Formula; Symmetry; Theory; Volume per atom [Å³/atom]
molybdenum tungsten boride MoWB₄; R3m; PBEsol; 9